{"formula": "barium germanide (Ba₂Ge)", "sg": "Pnma", "xc": "r2SCAN meta-GGA", "net magnetic moment μ [Bohr magnetons per atom]": 0.00}